Crystal & Symmetry & Case & Theory & Result \\
\hline
SnGaAgSe₄ & I4̄ & at a temperature of 300 K & r²SCAN+rVV10 & κL,a 2.0 W/(m K); lattice contribution to the b-axis thermal conductivity 2.0 W/(m K); κL along c 2.2 W/(m K) \\
SnBa₂OF₆ & Cc & - & r²SCAN & RMS atomic displacement (O, a axis, 298 K) 0.132 Å; root-mean-square displacement of oxygen atoms along b at 298 K 0.100 Å; root mean square atomic displacement (O, ∥ c, 298 K) 0.072 Å; RMS atomic displacement (F, a axis, 298 K) 0.125 Å; root-mean-square displacement of fluorine atoms along b at 298 K 0.125 Å; root mean square atomic displacement (F, ∥ c, 298 K) 0.122 Å \\
C7H7ClCoN2O4 & C2/c & - & r²SCAN+rVV10 & cV(298 K) 0.845 J g⁻¹ K⁻¹ \\
BaB₂S₄ & Cc & - & r²SCAN & single-axis rms displacement u_rms (Ba, 298 K) 0.137 Å; single-axis rms displacement u_rms (B, 298 K) 0.112 Å; single-axis rms displacement u_rms (S, 298 K) 0.125 Å \\
MnBaO₂Se & Cmcm & - & r²SCAN & average on-site IFC (Ba) 81 N/m; average on-site IFC (Mn) 375 N/m; average on-site IFC (O) 192 N/m; average on-site IFC (Se) 91 N/m \\
AlMgSi & Pnma & - & r²SCAN & electron–phonon mass-enhancement parameter λ 0.37; percentage of the electron-phonon coupling constant λ from the three lowest branches 19 %; critical temperature for superconductivity 0.20 K; Tc (anisotropic) 0.21 K; superconducting transition temperature from the McMillan formula 0.24 K; Allen–Dynes Tc 0.24 K \\
CsRbWS4 & P21/m & - & r²SCAN+rVV10 & single-axis rms displacement u_rms (Cs, 298 K) 0.171 Å; single-axis rms displacement u_rms (Rb, 298 K) 0.166 Å; single-axis rms displacement u_rms (W, 298 K) 0.134 Å; single-axis rms displacement u_rms (S, 298 K) 0.169 Å \\
Al₉Co₃Y₂ & Cmcm & - & r²SCAN & Y-projected ⟨ωph⟩ 163 cm^-1; Co-projected ⟨ωph⟩ 202 cm^-1; Al-projected ⟨ωph⟩ 283 cm^-1 \\